First-principles data

BSi$_2$As in I$\bar{4}$2d, #122, -0.75% (001) biaxial strain by PBEsol (remark: without LO-TO splitting) -> highest Γ-point phonon frequency 753 1/cm
B2 rhodium aluminide in Pm$\bar{3}$m, #221, -2% (110) biaxial strain by PBEsol (remark: without LO-TO splitting) -> highest Γ-point phonon frequency 332 1/cm
1T-TaSe2 in P-3m1, +2% uniaxial strain along [1-100], other dimensions held by HSE06+D3(BJ) (remark: without LO-TO splitting) -> highest Γ-point phonon frequency 284 1/cm
Al$_2$InNP$_2$ in Imm2, #44, external pressure of 2 GPa by r2SCAN (remark: without LO-TO splitting) -> highest Γ-point phonon frequency 738 1/cm
PtSnS$_2$TeSe in C2/m, #12 by r²SCAN+D3(BJ) (remark: without LO-TO splitting) -> highest Γ-point phonon frequency 313 1/cm
Pt3Ag2Cu in P-3m1 by PET-MAD-S 1.6 (machine-learned potential) (remark: without LO-TO splitting) -> highest Γ-point phonon frequency 236 1/cm
Sc$_3$Cu$_3$SiSe$_8$ in P$\bar{4}$, #81 by r2SCAN (remark: without LO-TO splitting) -> highest Γ-point phonon frequency 407 1/cm
Pb$_2$Ge$_2$STe$_3$ in R3m, #160 by LDA (remark: without LO-TO splitting) -> highest Γ-point phonon frequency 204 1/cm
Mo$_2$SnS$_5$Se in Cm, #8, -1% (001) biaxial strain by rVV10 (remark: without LO-TO splitting) -> highest Γ-point phonon frequency 426 1/cm
BiLaSr$_2$O$_6$ in R$\bar{3}$, #148, in the unit cell of Ca$_2$LaBiO$_6$ by HISS (remark: without LO-TO splitting) -> highest Γ-point phonon frequency 744 1/cm
MgHgZn2Te4 in I-42m by PET-OMat-S+D3(BJ) (machine-learned potential) (remark: without LO-TO splitting) -> highest Γ-point phonon frequency 278 1/cm
LaRu2GeP in I4mm, +1% biaxial strain in the (001) plane by HSE06 (remark: without LO-TO splitting) -> highest Γ-point phonon frequency 351 1/cm
Al2TaC3 in P-3m1, +2% biaxial strain in the (10-10) plane by PBEsol (remark: without LO-TO splitting) -> highest Γ-point phonon frequency 658 1/cm
Cs$_2$H$_2$SSe in Pm, #6 by PBEsol (remark: without LO-TO splitting) -> highest Γ-point phonon frequency 2568 1/cm
ZnIrBa$_2$N in P4/mmm, #123, +2% uniaxial deformation along [110] by rev-vdW-DF2 (remark: without LO-TO splitting) -> highest Γ-point phonon frequency 786 1/cm
NiMnCo$_2$B$_2$ in Fmm2, #42 by PBEsol (remark: without LO-TO splitting) -> highest Γ-point phonon frequency 562 1/cm
ZrMoZn4 in F-43m, +1% biaxial strain in the (111) plane, other dimensions held by HSE06 (remark: without LO-TO splitting) -> highest Γ-point phonon frequency 312 1/cm
Al$_2$ScN$_3$ in I$\bar{4}$m2, #119, -0.75% uniaxial deformation along [100] by PBEsol (remark: without LO-TO splitting) -> highest Γ-point phonon frequency 749 1/cm
Be$_4$CdS$_2$Se$_3$ in Imm2, #44 by PBEsol (remark: without LO-TO splitting) -> highest Γ-point phonon frequency 597 1/cm
Bi$_4$O$_2$S$_2$TeSe in Cm, #8 by rVV10 (remark: without LO-TO splitting) -> highest Γ-point phonon frequency 495 1/cm
Mo$_8$Ta in I4/mmm, #139 by PBEsol (remark: without LO-TO splitting) -> highest Γ-point phonon frequency 275 1/cm
HgMgO$_2$ in R$\bar{3}$m, #166, -1% uniaxial deformation along [1$\bar{1}$00] by PBEsol (remark: without LO-TO splitting) -> highest Γ-point phonon frequency 667 1/cm
W$_3$Nb$_2$V in P4/mmm, #123 by PET-MAD-S 1.6 (machine-learned potential) (remark: without LO-TO splitting) -> highest Γ-point phonon frequency 280 1/cm
Li5NBr2 in Immm, at 12 GPa by LDA (remark: without LO-TO splitting) -> highest Γ-point phonon frequency 850 1/cm
ZnN$_6$ in P2$_1$/c, #14, +1.5% uniaxial deformation along [010] by PET-OMAD-S+D3(BJ) (machine-learned potential) (remark: without LO-TO splitting) -> highest Γ-point phonon frequency 2277 1/cm
Hg$_2$SeTe in P3m1, #156, +2.25% uniaxial deformation along [1$\bar{1}$00] by BEEF-vdW (remark: without LO-TO splitting) -> highest Γ-point phonon frequency 149 1/cm
AlRu$_3$Sc$_2$ in Cmmm, #65 by PBEsol (remark: without LO-TO splitting) -> highest Γ-point phonon frequency 309 1/cm
In$_6$NP$_2$As$_3$ in P3m1, #156, +1% (0001) biaxial strain by PET-OMAD-S (machine-learned potential) (remark: without LO-TO splitting) -> highest Γ-point phonon frequency 501 1/cm
Zr4NiCu in P4/mmm by PBEsol (remark: without LO-TO splitting) -> highest Γ-point phonon frequency 223 1/cm
Al$_2$InSe$_3$ in C2/m, #12, in the unit cell of InAl$_2$Te$_3$ by PET-OMat-S+D3(BJ) (machine-learned potential) (remark: without LO-TO splitting) -> highest Γ-point phonon frequency 371 1/cm
GaCoBa$_2$ in R3m, #160, under uniaxial strain of +1% in the [11$\bar{2}$0] direction, other dimensions fixed by PET-OMat-S (machine-learned potential) (remark: without LO-TO splitting) -> highest Γ-point phonon frequency 172 1/cm
Sn$_2$Al$_3$RhSc$_3$ in P$\bar{6}$2m, #189 by PET-OMat-S (machine-learned potential) (remark: without LO-TO splitting) -> highest Γ-point phonon frequency 345 1/cm